DFT results

BaTiO₃ perovskite with 1 W on Ti sites and 1 barium vacancy per 8 f.u. (stress-free R3m structure, most stable ordering found, pseudocubic frame with a ≤ b ≤ c) was studied in LDA (remark: not checked against measurements), where its lattice constant a equals 3.939 Å, its lattice constant b equals 3.939 Å, its lattice constant c equals 3.939 Å, its volume per formula unit equals 61.12 Å³ and its mean bond angle at the anions that join octahedra equals 174.2 degrees.
the protolytic elimination of HF from MoF₅ + N₂H₄ to form Mo(NH₂NH)F₄ in the gas phase was studied in transition-state theory with Eckart tunneling on ωB97M-V//ωB97X-D3(BJ) (remark: this method missed its lab check on rates; overstated, as the saddle lies below the reactants), where its log10 of the reaction probability per collision (100 °C, high-pressure limit) equals -0.9, its log10 of the reaction probability per collision (200 °C, high-pressure limit) equals -2.0, its log10 of the reaction probability per collision (300 °C, high-pressure limit) equals -2.7 and its log10 of the reaction probability per collision (400 °C, high-pressure limit) equals -3.1.
Mn on In's site in zinc-blende InAs (F-43m) (charge -1, 5 unpaired electrons, no free-carrier scattering) was studied in HSE06 (partly with r2SCAN force constants) + T-matrix and Boltzmann transport (remark: the same calculation in r2SCAN missed its lab check on dopants that give free carriers; the defect's scattering is probably a little low; leaves out scattering by the defect's spin or reorientation; the change in the bonds probably reaches beyond the atoms calculated), where its lattice thermal conductivity at 300 K (1e17 defects/cm³) equals 27.2 W/(m K), its lattice thermal conductivity at 300 K (1e18 defects/cm³) equals 27.1 W/(m K), its lattice thermal conductivity at 300 K (1e19 defects/cm³) equals 26.2 W/(m K), its lattice thermal conductivity at 300 K (1e20 defects/cm³) equals 20.6 W/(m K) and its lattice thermal conductivity at 300 K (1e21 defects/cm³) equals 10.3 W/(m K).
Within r2SCAN, Si on Zn's site with added H near the interface of amorphous Al2O3 on ZnO(11-20) (2.4 Å into the ZnO from interface 1) (remark: one site in one model; not checked against measurements) is found to have a binding energy (positive if bound) relative to a free H atom (Fermi level at the VBM of ZnO) of 3.04 eV, a binding energy (positive if bound) relative to a free H atom (Fermi level at mid-gap of ZnO) of 2.42 eV and a binding energy (positive if bound) relative to a free H atom (Fermi level at the CBM of ZnO) of 1.80 eV.
Within PBEsol on HSE06 geometries, the C-Mg pair (C_N–Mg_Al) in AlN (charge 0, spin 1, about Cs symmetry, nucleus: Al with 3 N at 1.86 to 1.90 Å and 1 C at 1.95 Å, 1.95 Å from the atom with the most spin) (remark: the ground state is unsure) is found to have a quadrupole coupling eQVzz/h of ²⁷Al of 4.04 MHz and a net spin on the atom (in its Voronoi cell) of 0.011 electrons.
Within r2SCAN+rVV10, a cluster of 5 Rh atoms on the bare monoclinic WO₃(001) surface (before reaction with the surface) (remark: this method missed its lab check; may include a change of the surface itself; the program warned about an electronic state; the flat form isn't level) is found to have an energy of the heaped or upright form less the flat-lying form of -1.50 eV.
Within HSE06, the P–vacancy pair (P_Ge–V_Ge) in Ge (at the measured lattice, charge 0, spin 1/2, about Cs symmetry, nucleus: Ge with 3 Ge at 2.46 to 2.48 Å, with the most spin) (remark: probably depends on the cell's size; sensitive to the k-mesh; rough, as it's sensitive to the k-mesh; the isotropic part lacks core polarization) is found to have an isotropic ⁷³Ge hyperfine coupling a of -176 MHz and an axial ⁷³Ge hyperfine coupling b (A∥ = a + 2b) of -15.5 MHz.
Se migration by the vacancy mechanism in zinc-blende GaAs (F-43m) (path: the lowest for long-range travel, on As's site, paired with a vacancy of As, charge -2) was studied in PBEsol, where its migration barrier equals 2.41 eV.
Within PBEsol, a 5-atom antimony cluster supported on monolayer PtSe₂ in the 1T phase (most stable cluster geometry obtained, surface reaction not included) (remark: the same calculation in r2SCAN+rVV10 missed its lab check) is found to have a binding energy per atom against free atoms (positive if bound) of 2.64 eV and an energy to split into adsorbed clusters of 3 and 2 atoms of 1.99 eV.
A Ge atom (bonded to 3 Si at 2.39 to 2.72 Å and 1 Ge at 2.43 Å; 2.1 Å from the defect's centre; 7.7 Å into the Si0.75Ge0.25 from the other interface) at a Si vacancy (charge -2; 8.9 Å into the Si0.75Ge0.25 from the interface) in a stack of SiO₂ on the (001) surface of Si₀.₇₅Ge₀.₂₅ constrained in plane to the silicon lattice was studied in PBEsol ΔSCF on HSE06 geometries (remark: atoms' shifts narrowly missed their lab check; one small model of the interface; the alloy is an ordered stand-in), where its core-level Ge 2p binding-energy shift (relative to the same atom without the defect) equals -0.83 eV, its initial-state part of the Ge 2p shift (relative to the same atom without the defect) equals -0.70 eV and its final-state (screening) part of the Ge 2p shift (relative to the same atom without the defect) equals -0.13 eV.
Within harmonic transition-state theory on rev-vdW-DF2, the reaction Ni(tmeda)Cl2* → NiCl2* + tmeda* on Al/Ni-terminated NiAl(110) precovered with 7.3 CH3 per nm² (1.64 nm² cell, tmeda: tetramethylethylenediamine) (remark: this method missed its lab check on clean surfaces' barriers; DFT didn't follow the whole path; may be too fast, as any rise to the separated fragments isn't counted) is found to have a log10 of the forward rate constant in s⁻¹ (200 °C) of 4.9, a log10 of the forward rate constant in s⁻¹ (300 °C) of 6.3 and a log10 of the forward rate constant in s⁻¹ (400 °C) of 7.3.
The reaction O-H* + AlMe3 → O-AlMe2* + CH4 (first ligand exchange) on α-cristobalite SiO₂(101) with 2.4 OTMS and 2.4 OH per nm² (1.63 nm² supercell) was studied in r2SCAN+rVV10, where its calculated gap of the thin slab with its surface states (before the step) equals 5.92 eV, its calculated gap of the thin slab with its surface states (at the transition state) equals 5.12 eV and its calculated gap of the thin slab with its surface states (after the step, with any gaseous product gone) equals 5.40 eV.
Within LAK on r2SCAN geometries, an O atom (bonded to 1 In and 2 Ga; 3.70 Å from the defect) at interstitial H (charge +1; as a hydroxyl; nearest metals Ga at 2.4 Å, Ga at 2.6 Å, In at 2.7 Å, Ga at 2.8 Å and Ga at 3.0 Å) in amorphous In-Ga-Zn-O (In:Ga:Zn = 2:3:1) (remark: such values missed their lab check; a learned potential made the glass) is found to have a quadrupole coupling C_Q of ¹⁷O of 3.86 MHz.
Within HSE06, polar orthorhombic (Pca21) ZrO₂ with Ho on 12.5% of the cation sites and compensating vacancies on 3.12% of the O sites (0 GPa, Zr₂₈Ho₄O₆₂ quasirandom supercell, single configuration) (remark: not checked against measurements; a more distorted form of the stress-free polar phase is lower) is found to have a Hill bulk modulus of 202 GPa and a Hill shear modulus of 91 GPa.
Within r2SCAN molecular dynamics, one impact of a neutral 75 eV Ar atom on (100)-oriented Si slab with a 2×1 reconstruction and every dimer atom singly terminated by Br (impinging along the normal 0.1 Å from the top atom (Br), path 0.10 Å from Br raised 2.1 Å above the top and 0.70 Å from Si at the top, 0 K substrate, depth positive below the host's top atom, negative above) (remark: one trajectory, not a mean) is found to have a distance from the projectile to its nearest atom (at 0.7 fs) of 3.88 Å, a distance from the projectile to its nearest atom (at 4.1 fs) of 3.23 Å, a distance from the projectile to its nearest atom (at 7.5 fs) of 2.58 Å, a distance from the projectile to its nearest atom (at 11 fs) of 1.94 Å, a distance from the projectile to its nearest atom (at 14.8 fs) of 1.34 Å and a distance from the projectile to its nearest atom (at 16.6 fs) of 1.24 Å.
The reaction Sn* + 4 F* + 2 Htfac(g) → Sn vacancy + SnF2(tfac)2(g) + 2 HF(g) (tfac = trifluoroacetylacetonate) at a top Sn atom (originally bonded to 5 O and 1 F) on fluorinated rutile SnO₂(110) (9.3 F/nm²) (1.29 nm² surface cell) was studied in r2SCAN+rVV10 (remark: this method missed its lab check on which materials etch; sensitive to the slab's thickness), where its overall reaction energy per atom removed equals 5.04 eV.